DFT results

Task: estimate the DFT-r2SCAN result for Mn on the Al site at the coincidence interface between RuAl(110) and O-terminated α-quartz SiO2(0001) (most stable solute position, Γ = 1/1.26 atoms/nm², 10:6 interface supercell, twisted by 0°, SiO2 lattice strained 1.1% and -1%) (remark: an idealized interface, with no sites tried inside the SiO2; the partner has distorted; the host has moments that may be an artifact; the interface was relaxed in a higher electronic state).
Answer: minimum Mn-O distance from the solute 2.13 Å, minimum Mn-Ru distance from the solute 2.60 Å, minimum Mn-Al distance from the solute 2.88 Å, Bader charge on the Mn solute atom 1.04 e, Hirshfeld magnetic moment on the Mn solute atom 4.13 Bohr magnetons and Voronoi volume VV of solute Mn 16.4 Å³